Simulation summary

Compound; Space group; System; Theory; Remark; Result
Mg8Pt4Pd2ZnIn; P2/m; -; r²SCAN-L; doubtful: it includes the strain energy of another functional's geometry; ΔH_mix relative to Mg4Pt2PdIn (R-3m) and Mg4Pt2PdZn (R-3m) 1.879 meV atom⁻¹
AuPt3Sb8; R-3; substitutional Si on the Sb site (next to 1 Au, 2 Pt and 1 Sb), 1 in every 16 substituted; r²SCAN+SOC; -; density of states within about 0.4 eV of the Fermi energy 0.231 states/eV per atom
GaAl6Sb7; R3m; -; sX-LDA; -; "calculated maximum gap around the Fermi energy 1.048 eV; calculated HOMO-LUMO gap 1.048 eV"
Zn2Pt7; P-31m; -; DFT (PBEsol); -; "elastic stiffness coefficient c33 377.8 GPa; elastic stiffness coefficient c44 58.86 GPa; highest zone-center phonon frequency of the computed cell 207.2 1/cm; Poisson's ratio ν_H in the Hill approximation 0.357; polycrystalline longitudinal elastic wave velocity v_l 4.354 km/s; S-wave velocity of the polycrystalline material 2.052 km/s"
W8V(1 0 0); I4/mmm; 18.8 Å slab; hybrid DFT (HSE06); -; density of states within about 0.2 eV of the Fermi energy 0.441 states/eV per atom
NbTa2K3O9; Cmmm; neutral Ta monovacancy, 30 atoms per supercell; hybrid DFT (HSE06); doubtful: the run may have ended in a false, metastable or unconverged electronic or spin state; "calculated maximum gap around the Fermi energy 1.484 eV; calculated HOMO-LUMO gap 0.000 eV"
La5Rh2Bi; Fmmm; Sb substituting for Bi, 1 in 4; DFT (r2SCAN); -; ΔE_sub -0.49 eV
h-yttrium indium oxide; -; substitutional Pb on the In site, 1 in every 6 substituted; r²SCAN+rVV10; -; ΔE_sub 2.70 eV